Computed values

compound & space group & case & method & result & experimental value \\
\hline
Sr₂AuF₆ (strontium gold fluoride) & Cmce & - & r2SCAN & rms displacement along one axis at 0 K (Sr) 0.040 Å; rms displacement along one axis at 0 K (Au) 0.034 Å; rms displacement along one axis at 0 K (F) 0.067 Å & - \\
LaAsS₃ & Pna2₁ & - & r2SCAN & strongest infrared line 276 cm-1; strongest infrared line's intensity 456 km/mol; total infrared intensity 2798 km/mol; highest polar longitudinal frequency 367 cm-1 & - \\
Sr3ScIrO6 & R-3c & at 600 K & r2SCAN & frequency below which heat is carried (50%) 77 cm-1; frequency below which heat is carried (90%) 263 cm-1 & - \\
Sr₂BiAuO₆ (strontium bismuth gold oxide) & C2/m & - & HSE06 & electronic permittivity 4.55; refractive index 2.13; birefringence 0.237; reflectance below the gap 0.131; electronic polarisability 19.6 Å³ per formula unit & - \\
Na3Mn(CO3)(PO4) & P21/m & - & r2SCAN+U & mean on site force constant (Na) 53 N/m; mean on site force constant (Mn) 151 N/m; mean on site force constant (C) 898 N/m; mean on site force constant (P) 1013 N/m; mean on site force constant (O) 348 N/m & - \\
intermetallic CaMnSn & P4/nmm & absolute temperature 300 K & r2SCAN & median free path (heat carriers) 38 nm; median speed (heat carriers) 2.3 km/s; median lifetime (heat carriers) 16 ps & - \\
TmPO₄ (thulium(III) phosphate) & I4₁/amd & - & HSE06 & electronic permittivity 3.03; refractive index 1.74; birefringence 0.091; reflectance below the gap 0.073; electronic polarisability 6.62 Å³ per formula unit & refractive index = 1.849 (at 589 nm, along c) \\
SrCaZnSb₂ (strontium calcium zinc antimonide) & Cmc2₁ & - & r2SCAN+rVV10 and r2SCAN & mean longitudinal polar phonon 19 meV & - \\
Mg2Si2As3P & C2 & - & r2SCAN + spin-orbit coupling & undoped Seebeck coefficient (900 K) -352 μV/K & - \\
In7GaP8 & F-43m & - & r2SCAN and r2SCAN+rVV10 & largest Pockels coefficient 2.49 pm/V; largest n3r 74.9 pm/V; largest n3r over the permittivity along the field 5.99 pm/V; refractive index 3.108 & - \\
NiP₄O₁₁ (nickel ultraphosphate) & P-1 & - & r2SCAN+U and HSE06 & highest polar longitudinal frequency 1382 cm-1 & - \\
Ca₂InGaO₅ (calcium indium gallium oxide) & Cmc2₁ & - & r2SCAN & largest shear thickness coupling k2 3.2 %; largest clamped film e31f 0.49 C/m²; largest harvesting figure 2.3 GPa & - \\